{"formula": "cleavage of Al(C2H5)3* into Al(C2H5)2* and C2H5* on the aluminum-terminated (001) face of theta-CuAl2 already bearing 6.2 adsorbed C2H5 per square nanometer", "case": "periodic surface cell of 1.46 square nanometres", "xc": "harmonic transition-state theory on RPBE//rev-vdW-DF2", "remark": "the surface itself rearranges; the layer rearranges into a higher form than its reference, and a lower one may exist; may be too fast, as any rise to the separated fragments isn't counted; the reactant is unbound in this method, so this means little", "log10 k_fwd (s⁻¹) at 200 °C": -39.4, "log10 k_fwd (s⁻¹) at 300 °C": -31.0, "log10 k_fwd (s⁻¹) at 400 °C": -25.1}
{"formula": "loss of one Cl atom from adsorbed Si2Cl6 to the surface, forming SiCl2SiCl3* and Cl*, on Si-terminated NiSi2(111)", "xc": "harmonic transition-state theory on r2SCAN+rVV10//rev-vdW-DF2", "remark": "the same calculation in rev-vdW-DF2 missed its lab check on barriers", "log10 k_fwd (s⁻¹) at 200 °C": 3.9, "log10 k_fwd (s⁻¹) at 300 °C": 5.4, "log10 k_fwd (s⁻¹) at 400 °C": 6.4, "log10 of the reverse rate constant in s⁻¹ at 300 °C, per site at unit coverages": -5.0, "log10 of the reactive uptake coefficient per gas-surface collision at T = 300 °C": -7.6}
{"formula": "the reaction CH2NH* → CHNH* + H* on Al-terminated γ-TiAl(110)", "xc": "harmonic transition-state theory on optB88-vdW//rev-vdW-DF2", "remark": "the same calculation in rev-vdW-DF2 missed its lab check on barriers", "log10 k_fwd (s⁻¹) at 200 °C": 11.1, "log10 k_fwd (s⁻¹) at 300 °C": 11.5, "log10 k_fwd (s⁻¹) at 400 °C": 11.7, "log10 of the reverse rate constant in s⁻¹ at 300 °C, per site at unit coverages": 6.8, "log10 of the reactive uptake coefficient per gas-surface collision at T = 300 °C": 0.0}
{"formula": "*CHC(O)O → *CC(O)O + *H over Mo(110)", "xc": "harmonic transition-state theory on rev-vdW-DF2", "remark": "this method missed its lab check on barriers", "log10 k_fwd (s⁻¹) at 200 °C": 5.7, "log10 k_fwd (s⁻¹) at 300 °C": 6.9, "log10 k_fwd (s⁻¹) at 400 °C": 7.7, "log10 of the reverse rate constant in s⁻¹ at 300 °C, per site at unit coverages": 4.5}
{"formula": "the reaction CCHCHCHCC* + O* → CCHCCHCC* + OH* on Ru(10-15)", "xc": "harmonic transition-state theory on r2SCAN+rVV10//rev-vdW-DF2", "remark": "the same calculation in rev-vdW-DF2 missed its lab check on barriers; the barrier may be too low, as DFT didn't follow the whole path; the barrier may be far too high, as the path may not begin at the reactant's lowest pose", "base-10 logarithm of the per-site forward rate constant in s⁻¹ at 200 °C and unit coverages": -11.2, "base-10 logarithm of the per-site forward rate constant in s⁻¹ at 300 °C and unit coverages": -6.9, "base-10 logarithm of the per-site forward rate constant in s⁻¹ at 400 °C and unit coverages": -3.8, "log10 of the reverse rate constant in s⁻¹ at 300 °C, per site at unit coverages": -0.6}
{"formula": "the reaction SiCl* + H* → HCl* + Si* on Si-terminated CoSi2(111)", "xc": "harmonic transition-state theory on RPBE//rev-vdW-DF2", "base-10 logarithm of the per-site forward rate constant in s⁻¹ at 200 °C and unit coverages": -5.9, "base-10 logarithm of the per-site forward rate constant in s⁻¹ at 300 °C and unit coverages": -2.4, "base-10 logarithm of the per-site forward rate constant in s⁻¹ at 400 °C and unit coverages": 0.1, "log10 of the reverse rate constant in s⁻¹ at 300 °C, per site at unit coverages": 7.1}
{"formula": "Al(CH3CH(CH2)CH3)3Cl* → Al(CH3CH(CH2)CH3)2Cl* + CH3CH(CH2)CH3* on the Al/Ni-terminated NiAl(110) surface", "xc": "harmonic transition-state theory on rev-vdW-DF2", "remark": "this method missed its lab check on barriers; only an estimate, as no saddle converged", "log10 k_fwd (s⁻¹) at 200 °C": 8.4, "log10 k_fwd (s⁻¹) at 300 °C": 9.2, "log10 k_fwd (s⁻¹) at 400 °C": 9.7, "log10 of the reverse rate constant in s⁻¹ at 300 °C, per site at unit coverages": 3.3}
{"formula": "ε-TaN(10-11) surface reaction Ta(NH2)F4(ad) + H(ad) → Ta(NH2)F3(ad) + HF(ad) (N termination)", "xc": "harmonic transition-state theory on r2SCAN+rVV10//rev-vdW-DF2", "remark": "the same calculation in rev-vdW-DF2 missed its lab check on barriers; a reactant or product has no intact minimum", "base-10 logarithm of the per-site forward rate constant in s⁻¹ at 200 °C and unit coverages": -14.0, "base-10 logarithm of the per-site forward rate constant in s⁻¹ at 300 °C and unit coverages": -9.2, "base-10 logarithm of the per-site forward rate constant in s⁻¹ at 400 °C and unit coverages": -5.9}
{"formula": "conversion of BHN(C(CH3)(NCH(CH3)2))(CH(CH3)2) adsorbed on Co(0001) into surface-bound BN(C(CH3)(NCH(CH3)2))(CH(CH3)2) and one hydrogen adatom", "xc": "harmonic transition-state theory on r2SCAN+rVV10//rev-vdW-DF2", "remark": "the same calculation in rev-vdW-DF2 missed its lab check on barriers; its magnetic state may differ from rev-vdW-DF2's", "log10 k_fwd (s⁻¹) at 200 °C": 6.0, "log10 k_fwd (s⁻¹) at 300 °C": 7.1, "log10 k_fwd (s⁻¹) at 400 °C": 7.9, "log10 of the reverse rate constant in s⁻¹ at 300 °C, per site at unit coverages": 4.2}
{"formula": "reaction Rh(hfac)(CO)2* + H* → Rh(CO)2* + Hhfac* on Rh(111)", "case": "Hhfac: hexafluoroacetylacetone (enol), hfac: hexafluoroacetylacetonate", "xc": "harmonic transition-state theory on rev-vdW-DF2", "remark": "this method missed its lab check on barriers; the saddle is only one stage's, and another may be higher; DFT didn't follow the whole path", "base-10 logarithm of the per-site forward rate constant in s⁻¹ at 200 °C and unit coverages": -0.8, "base-10 logarithm of the per-site forward rate constant in s⁻¹ at 300 °C and unit coverages": 1.8, "base-10 logarithm of the per-site forward rate constant in s⁻¹ at 400 °C and unit coverages": 3.7, "log10 of the reverse rate constant in s⁻¹ at 300 °C, per site at unit coverages": 4.9}
{"formula": "surface reaction C2H4_ads → CH2CH_ads + H_ads on CoAl(110), Al/Co termination", "xc": "harmonic transition-state theory on r2SCAN+rVV10//rev-vdW-DF2", "remark": "the same calculation in rev-vdW-DF2 missed its lab check on barriers; the slab's lower magnetic state isn't used", "log10 k_fwd (s⁻¹) at 200 °C": 11.1, "log10 k_fwd (s⁻¹) at 300 °C": 11.5, "log10 k_fwd (s⁻¹) at 400 °C": 11.8, "log10 of the reverse rate constant in s⁻¹ at 300 °C, per site at unit coverages": 8.3, "log10 of the reactive uptake coefficient per gas-surface collision at T = 300 °C": 0.0}
{"formula": "loss of one Br atom from adsorbed SiH2Br to the surface, forming SiH2* and Br*, on Si-terminated TaSi2(10-12)", "xc": "harmonic transition-state theory on rev-vdW-DF2", "remark": "this method missed its lab check on barriers", "log10 k_fwd (s⁻¹) at 200 °C": 10.7, "log10 k_fwd (s⁻¹) at 300 °C": 11.1, "log10 k_fwd (s⁻¹) at 400 °C": 11.3, "log10 of the reverse rate constant in s⁻¹ at 300 °C, per site at unit coverages": 6.6}